{"formula": "VNi5", "sg": "Cmmm", "case": "(100) surface, 5.2 Å film", "xc": "MEAM (force field)", "surface energy γ [J/m2]": 2.12}
{"formula": "Sc₈PdCu₂", "sg": "No. 12", "case": "(110) facet, 13.4 Å film", "xc": "DFT (r2SCAN)", "surface energy γ [J/m2]": 1.53}